DFT results

We ran MACE-MPA-0 (machine-learned potential) on the D022 titanium trialuminide (100) surface in No. 139 (t$_{film}$ = 11.5 Å) and found that its surface energy γ is 1.8 J m⁻².
When the (111) face of cubic dibarium silicide (Ba$_2$Si) in No. 225 (t$_{film}$ = 13.9 Å) is calculated with DFT-HSE06, the VBM depth below vacuum is 2.2 eV.